DFT results

HSE predicts that the Sn-W pair (Sn_{Hf}–W_{Hf}) in baddeleyite-type hafnium oxide (charge 0, spin 1, about C1 symmetry, nucleus: O with 1 W at 2.13 Å and 3 Hf at 2.14 to 2.26 Å, 2.13 Å from the atom with the most spin) has a principal ¹⁷O hyperfine value (smallest in size) of 0.28 MHz, a principal ¹⁷O hyperfine value (middle in size) of 4.58 MHz, a principal ¹⁷O hyperfine value (largest in size) of -5.47 MHz and a core-polarization part of the isotropic ¹⁷O hyperfine coupling of 1.42 MHz.